First-principles data

crystal & system & theory & remark & result \\
\hline
gaseous RuClBr⁺ & quartet, cation of: bromochlororuthenium & r2SCAN-D4//ωB97X-D3(BJ) & - & ΔE$_{elec}$(sextet − quartet) 0.00 eV \\
gaseous Cr(CO)2⁻ & quartet, anion of: dicarbonylchromium & ωB97M-V//ωB97X-D3(BJ) & the sextet is spin-contaminated, so the true gap may differ much; a ground state's spin is unsure; spin-contaminated & ΔE$_{elec}$(sextet − quartet) 0.07 eV \\
gaseous OsF & name: osmium monofluoride & ωB97M-V//ωB97X-D3(BJ) & - & ΔE$_{elec}$(sextet − quartet) 0.22 eV \\
gaseous Nb(OEt)⁻ & quartet, anion of: ethoxoniobium & B2GP-PLYP-D3(BJ)//ωB97X-D3(BJ) & spin-contaminated & ΔE$_{elec}$(sextet − quartet) 0.44 eV \\
gaseous WS⁻ & quartet, anion of: tungsten monosulfide & PBE0-D3(BJ)//ωB97X-D3(BJ) & a ground state's spin is unsure & ΔE$_{elec}$(sextet − quartet) -0.07 eV \\
gaseous RuCl2⁺ & quartet, cation of: ruthenium dichloride & PBE0-D3(BJ)//ωB97X-D3(BJ) & - & ΔE$_{elec}$(sextet − quartet) 0.03 eV \\
gaseous Fe(PF3)⁻ & quartet, anion of: (trifluorophosphine)iron & r2SCAN-D4//ωB97X-D3(BJ) & - & ΔE$_{elec}$(sextet − quartet) 0.33 eV \\
gaseous MoO⁻ & quartet, anion of: molybdenum monoxide & ωB97M-V//ωB97X-D3(BJ) & a ground state's spin is unsure & ΔE$_{elec}$(sextet − quartet) 0.18 eV \\
gaseous RuCl2Br & name: bromodichlororuthenium & PBE0-D3(BJ)//ωB97X-D3(BJ) & - & ΔE$_{elec}$(sextet − quartet) 0.31 eV; electronic energy of the S = 1/2 state relative to the S = 3/2 state 0.52 eV \\
gaseous W(NMe2) & name: (dimethylamido)tungsten & B2GP-PLYP-D3(BJ)//ωB97X-D3(BJ) & - & ΔE$_{elec}$(sextet − quartet) 0.47 eV \\
gaseous CoO2 & name: cobalt dioxide & PBE0-D3(BJ)//ωB97X-D3(BJ) & a ground state's spin is unsure & ΔE$_{elec}$(sextet − quartet) 0.13 eV \\
gaseous Mo(PF3)⁻ & quartet, anion of: (trifluorophosphine)molybdenum & PBE0-D3(BJ)//ωB97X-D3(BJ) & a ground state's spin is unsure & ΔE$_{elec}$(sextet − quartet) -0.17 eV \\